Formula & Space group & System & Functional & Remark & Result \\
\hline
wurtzite AlN & P63mc & H on N's site, charge +2, no free-carrier scattering, 1e20 defects/cm³, averaged over directions & HSE06 (partly with r2SCAN force constants) + T-matrix and Boltzmann transport & the same calculation in r2SCAN missed its lab check on dopants that give free carriers & lattice thermal conductivity at 300 K (with only the defect's mass change) 321 W/(m K) \\
cubic cobalt disilicide & #225 & sodium-for-silicon substitution (NaSi) & optB86b-vdW on r2SCAN geometries & not checked against measurements & solution energy (against bulk Na and bulk Si) 3.19 eV \\
Ca-Zr co-doped wurtzite Al0.75Sc0.25N with 4.17% Ca and 4.17% Zr on the cation sites & - & stress-free, one quasi-random Al32Sc12Zr2Ca2N48 cell & r2SCAN+rVV10 & - & effective coordination number of Ca 4.1; mean bond length of Ca 2.261 Å; effective coordination number of N 3.7; mean bond length of N 1.947 Å \\
the aqueous cleavage of the Si-N bond of Si(NH2)F2-N(SiH3)2 (a cluster model of silicon nitride) by water & - & 3 further explicit waters, in pure water, associative path & ωB97M-V/C-PCM//B3LYP-D4 & this method missed its lab check & Gibbs energy of the reactant complex relative to the separated reactants (25 °C) 26.1 kJ/mol; Gibbs energy of the first transition state relative to the separated reactants (Si-O forms, 25 °C) 33.9 kJ/mol; Gibbs energy of the first intermediate relative to the separated reactants (adduct, 25 °C) 29.0 kJ/mol; Gibbs energy of the second transition state relative to the separated reactants (3 H transfers, 25 °C) 37.6 kJ/mol; Gibbs energy of the second intermediate relative to the separated reactants (adduct, 25 °C) -14.6 kJ/mol; Gibbs energy of the third transition state relative to the separated reactants (Si-O forms, 25 °C) 0.9 kJ/mol \\
bare TiN(100) & - & inhibitor layer of acetylacetone (enol) (bound by Hacac → C5H7O2* + ½ H2), 1.78 nm² cell & r2SCAN+rVV10 & this method missed its lab check on layers' densities and losses; its electronic state is in doubt & reaction energy per added molecule (from 3.4 to 3.9 per nm²) -0.14 eV \\
parallel bilayer of HfS2 on GaS in AbbA AbC stacking & - & sites lettered from the bottom, anions in capitals, strained to a common lattice & HSE06-D3(BJ) on r2SCAN+rVV10 geometries & not checked against measurements & electrostatic potential step (vacuum above minus below) -74.3 mV \\
amorphous indium zinc oxide with an atomic In:Zn ratio of 1:3 & - & O atom (neighbours Zn at 1.93 Å (which has 4 O), Zn at 1.98 Å (4 O), Zn at 2.05 Å (4 O), In at 2.22 Å (6 O); 2.14 Å from the defect) at an O vacancy (charge +2; the missing O was bonded to 3 In and 1 Zn; nearest metals Zn at 1.7 Å, In at 2.6 Å, In at 2.7 Å, In at 2.8 Å and Zn at 3.2 Å), 1 eV broadening, energy scale calibrated to ZnO's measured peak & r2SCAN with half a core hole & such values missed their lab check; a learned potential made the glass; includes a lasting rearrangement of the glass & onset of the O K-edge absorption (where the cross-section reaches 0.25 Mb) 531.40 eV; centroid of the O K-edge absorption (over 528 to 548 eV) 538.82 eV; peak energy of the O K-edge absorption (1st of 3 peaks) 533.9 eV; peak energy of the O K-edge absorption (2nd of 3 peaks) 536.6 eV; peak energy of the O K-edge absorption (3rd of 3 peaks) 542.4 eV \\
the aqueous equilibrium [Cu(H2O)4]⁺ + C4H13N3 ⇌ [Cu(C4H13N3)(H2O)]⁺ + 3 H2O & - & ligand, in any protonation state: diethylenetriamine & ωB97M-V/C-PCM//B3LYP-D4 with no outer waters & the same calculation in ωB97M-V/SMD missed its lab check & log10 of the binding constant at 25 °C 18.4 \\
initially bare wurtzite ZnO(10-10), after replacing 1.5 O per nm² by 2 Br each & - & reaction O(surface) + Br2(g) → 2 Br(surface) + 1/2 O2(g), 1.34 nm² cell & RPBE//r2SCAN+rVV10 & not checked against measurements & mean reaction energy (from zero up to this coverage) -0.64 eV \\
β-Si3N4(0001) with 6.0 OH and 6.0 NH per nm² & - & reaction O-H* + MoF6 → O-MoF5* + HF, 1.50 nm² cell & optB88-vdW//r2SCAN+rVV10 & r2SCAN+rVV10 missed its lab check on barriers; the slab has a lower form & transition-state energy (relative to the separated reactants) 0.44 eV \\
antipolar o-Hf0.5Zr0.5O2 (Pbca) containing 6.25% Gd and 3.12% Ce on a cation basis plus compensating V_O on 1.56% of the O sublattice & - & stress-free, one quasi-random Zr15Hf14Gd2CeO63 cell & r2SCAN+rVV10 & not checked against measurements & shortest edge of the pseudocubic cell 5.051 Å; middle edge of the pseudocubic cell 5.111 Å; longest edge of the pseudocubic cell 5.260 Å \\
diffusion of the interstitial C along the coincidence interface of tetragonal WSi2(110) with Ti-terminated TiN(111) & - & matched at 4:9 surface cells, rotated by 0.2°, TiN strained by 1.2% and 0.4% & RPBE & the same calculation in r2SCAN missed its lab check; an idealized interface & migration barrier (along [-111]) 1.82 eV; migration barrier (in the plane, perpendicular to [-111]) 1.82 eV; migration barrier in the easiest direction minus the bulk's 1.02 eV; migration barrier in the easiest direction minus the bulk's, plus the segregation energy -2.36 eV \\
amorphous SiO2 surface with an OH density of 4.1 nm⁻² & - & etch step (*O)3Si(OH) + HI(g) → (*O)3SiI + H2O(g) (HI replacing OH), at a site where one Si atom starts bonded to O at 1.59, O at 1.61, O at 1.64, O at 1.65 Å, 1.45 nm² cell & RPBE//r2SCAN+rVV10 & not checked against measurements; one patch of a glass that a learned potential made; one site of one small amorphous model; the surface is metastable, as it has a lower form & adsorption energy before reaction (negative if bound) -0.05 eV; reaction energy (from the separated reactants to the separated products) 0.75 eV; reaction energy (from the separated reactants to the adsorbed products, before desorption) 0.52 eV; desorption energy of the gaseous product 0.23 eV \\
pristine amorphous Al2O3 & - & HfCl4 adsorbed, 1.11 nm² cell & transition-state theory on HSE06-D3(BJ)//r2SCAN+rVV10 & not checked against measurements; one patch of a glass that a learned potential made & Arrhenius activation energy of molecular desorption (250 °C) 3.14 eV; log10 of the rate constant of molecular desorption in s⁻¹ (150 °C) -19.7; log10 of the rate constant of molecular desorption in s⁻¹ (250 °C) -12.5; log10 of the rate constant of molecular desorption in s⁻¹ (350 °C) -7.7; log10 of the rate constant of molecular desorption in s⁻¹ (450 °C) -4.2 \\
zinc-blende BP & F-43m & interstitial Cr & DFT-HSE06 & a lower state may be missing; less sure for a partly filled d or f shell; a charge may not be stable; this method missed its lab check & transition level above valence band (+2/+1) 0.09 eV; transition level below conduction band (+2/+1) 1.87 eV \\
tetragonal molybdenum disilicide & #139 & migration of the titanium interstitial & optB86b-vdW on r2SCAN geometries & not checked against measurements & migration barrier (within the (001) plane) 1.11 eV; migration barrier (in all three dimensions) 2.83 eV \\
H/NiAl(110), CsCl-type substrate, one adsorbed H atom per cell & - & 93 Å² surface cell & DFT-r2SCAN & not checked against measurements & fraction of reflected electrons that keep their in-plane wavevector 0.90; fraction of electrons reflected into another band 0.05 \\
interstitial C near the SiO2/4H-SiC interfaces on both polar faces & - & 0.9 Å into the amorphous SiO2 from interface 2, the C face, (000-1), of 4H-SiC against SiO2, bonded to 2 O + 1 Si at charge +1, bonded to 2 O + 2 Si at charge -2 & HISS & one site in one model; one charge is only metastable; includes a wider rearrangement of the stack; the defect moves or rebonds away from this site; the same calculation in HSE06 missed its lab check & transition level above valence band of 4H-SiC (+1/0) -0.07 eV \\
Se-substitutional Au in freestanding ML 2H-MoSe2 & - & - & dielectric-dependent range-separated hybrid r2SCAN & such values missed their lab check & transition level above valence band (+1/0) 0.97 eV; transition level below conduction band (+1/0) 1.47 eV; transition level relative to the vacuum level (+1/0) -5.02 eV; transition level above valence band (0/-1) 1.80 eV; transition level below conduction band (0/-1) 0.64 eV; transition level relative to the vacuum level (0/-1) -4.19 eV \\
aqueous hydrolysis of the silicon model compound SiH2(OH)-SiH(SiH3)2 at the Si-Si bond & - & 3 further explicit waters, in pure water, an alternative to the lowest path found, associative path & r2SCAN-D4/SMD//B3LYP-D4 & this method missed its lab check & Gibbs energy barrier at 25 °C (largest rise from the reactants or any minimum reached first) 78.2 kJ/mol \\
freestanding HfO2 membrane with (100) faces and 8 cation layers, derived from the tetragonal P42/nmc polymorph & - & indexed on a 3.6 × 3.6 × 5.2 Å cell, with 5 H2O taken up on each face per 37 Å² cell & r2SCAN+rVV10 & not checked against measurements; it may have no barrier to the lower form; only metastable & mean bond length of O bound to 3 cations (at the surface) 2.08 Å; mean Bader charge of O bound to 3 cations (at the surface) -1.31 e; mean bond length of OH bound to 1 cation (at the surface) 2.02 Å; mean Bader charge of OH bound to 1 cation (at the surface) -0.67 e; mean bond length of OH bound to 3 cations (at the surface) 2.30 Å; mean Bader charge of OH bound to 3 cations (at the surface) -0.70 e \\
the reactant complex of the gas-phase oxidative addition Ru(PhEt) + CH3CH2I → Ru(C2H5)(PhEt)I & - & triplet; PhEt: ethylbenzene & ωB97M-V//ωB97X-D3(BJ) (ωB97X-V for some structures) & not checked against measurements & enthalpy at 298 K relative to the separated reactants -88.1 kJ/mol \\
amorphous gallium zinc oxide with an atomic Ga:Zn ratio of 1:2 & - & O atom (bonded to 1 Ga and 2 Zn; to 1 Ga and 3 Zn without the defect; 2.76 Å from the defect) at interstitial H (charge -1; as a hydroxyl; nearest metals Ga at 2.4 Å, Zn at 2.5 Å, Zn at 2.5 Å, Zn at 2.6 Å and Zn at 3.0 Å) & HSE06 on r2SCAN geometries & such values missed their lab check; a learned potential made the glass; it may ionize in a larger cell; metals trap two of the electrons, and in HSE06 such forms are almost never as stable as charge +1 & quadrupole coupling C_Q of ¹⁷O 3.88 MHz \\
F substituting for N in free-standing single-layer h-BN & - & - & r2SCAN+rVV10 & depends on the cell's size; not checked against measurements & formation energy when neutral (from F2 gas and N2 gas) 2.13 eV \\
amorphous InGaZnO4 with a low mass density of 5.24 g cm⁻³ & - & In atom (bonded to 5 O at 2.08 to 2.19 Å), defect-free, quenched sample 6 & r2SCAN with semicore states & such values missed their lab check, which had only other elements; a learned potential made the glass; the sign means little, as η is near 1 & quadrupole coupling C_Q of ¹¹⁵In -268 MHz \\
surface reaction CH2NH2(a) → CH2(a) + NH2(a) over Al-terminated TiAl(110) (γ phase) & - & - & RPBE//rev-vdW-DF2 & not checked against measurements & reaction energy (each species adsorbed separately) -0.81 eV \\
an intermediate of the gas-phase ligand exchange Ni(acac)2 + BH3 → NiH(acac) + BH2OC(CH3)(CHC(CH3)(O)) & - & triplet, with both the old and the new bonds; acac: acetylacetonate & ωB97X-D3(BJ) & - & B-O distance (bond that the reaction forms) 1.57 Å; B-O Mayer bond order (bond that the reaction forms) 0.54 \\
fragmentation of adsorbed CH2NH2 into CH2 and NH2 adspecies on Si-terminated NiSi2(111) & - & - & RPBE//rev-vdW-DF2 & - & activation barrier from the adsorbed reactant 1.08 eV \\
Al(CH3)ClI* → AlClI* + CH3* on Al3Sc(111) & - & - & non-spin-polarized r2SCAN+rVV10//rev-vdW-DF2 in VASP & the same calculation in rev-vdW-DF2 missed its lab check; these minima needn't be the lowest & forward barrier from the local minimum just before the transition state 0.708 eV; reverse barrier from the local minimum just after the transition state 0.580 eV \\
amorphous In-Ga-Zn oxide (In:Ga:Zn = 1:2:1) & - & O atom (neighbours Ga at 1.83 Å (which has 4 O), Ga at 1.90 Å (4 O), Zn at 2.08 Å (4 O); 2.48 Å from the defect) at an O vacancy (charge +2; the missing O was bonded to 1 In, 2 Ga and 1 Zn; nearest metals Ga at 2.4 Å, Zn at 2.5 Å, In at 2.5 Å, Ga at 2.8 Å and Ga at 3.6 Å) & HSE06 on r2SCAN geometries & such values missed their lab check; a learned potential made the glass & quadrupole coupling C_Q of ¹⁷O 6.08 MHz; field-gradient asymmetry η 0.21 \\
(111)-oriented SrTiO3/SrZrO3 perovskite superlattice & - & 2 and 2 cation planes in turn, stress-free, space group Pc & r2SCAN+rVV10 & not checked against measurements & effective coordination number of Ti 6; largest displacement of Ti from its ideal site 0.03 Å; mean bond length of Zr 2.076 Å; shortest bond of Zr 2.058 Å; effective coordination number of Zr 6; largest displacement of Zr from its ideal site 0.04 Å \\
hexagonal silicon carbide & #186 & glide on (0001) with slip vector 1/3[2-1-10], 4H polytype, in the shuffle set, with 10×10²⁰ free holes per cm³ & LDA on r2SCAN geometries & not checked against measurements & unstable stacking fault energy (also relaxed sideways) 3667 mJ/m² \\